Computed values

Crystal	Symmetry	Case	Theory	Result
AgLiMoO4	#82	-	HSE06+BSE	EB of the lowest-lying direct exciton 1.373 eV; excitation energy of the lowest-lying bright excitonic state 3.070 eV; refractive index at 589 nm including excitonic effects 2.058
C4H8N10O8	#2	-	HSE06+BSE	EB of the lowest-lying direct exciton 2.168 eV; excitation energy of the lowest-lying bright excitonic state 2.202 eV
germanium tetrabromide	#121	-	HSE06+BSE	EB of the lowest-lying direct exciton 2.214 eV; excitation energy of the lowest-lying bright excitonic state 2.926 eV
C3H5N9	#2	-3% equibiaxial strain in (001)	G0W0+BSE	EB of the lowest-lying direct exciton 1.459 eV; excitation energy of the lowest-lying bright excitonic state 5.766 eV; refractive index at 589 nm including excitonic effects 1.666